Simulation summary

CoNiSi4 in R-3m, -0.75% uniaxial strain along [11-20] by optB88-vdW => DOS(E_F) 0.196 states/eV per atom
LiWO2 in R-3m by DFT-PBEsol => DOS(E_F) 0.191 states/eV per atom
CoTe in P63/mmc, +0.75% biaxial strain in the (0001) plane by PBE+SOC => DOS(E_F) 0.862 states/eV per atom
Ni by WC => DOS(E_F) 1.672 states/eV per atom, average electron speed at the Fermi level 2.915 10⁵ m/s, spin polarization near the Fermi level -80.31 %, largest local spin magnetic moment μ_spin 0.656 μ_B; vs observed: ordered moment 0.6 μB (fcc, for Ni, 0 K, neutron diffraction)
Ga2NP in P3m1, +3% biaxial strain in the (0001) plane, other dimensions held by DFT-PBE => DOS(E_F) 0.092 states/eV per atom, E(ε) − E(0) 19.53 meV per atom, mean biaxial stress (tension positive) 6.112 GPa
LiAg3 in P63/mmc by PBE+D3(BJ)-ATM => DOS(E_F) 0.318 states/eV per atom
BaSnO2S in P4/mmm, at 10 GPa by DFT (r2SCAN) => DOS(E_F) 0.014 states/eV per atom
MgAu3 in P63/mmc by r²SCAN+SOC (remark: doubtful) => DOS(E_F) 0.264 states/eV per atom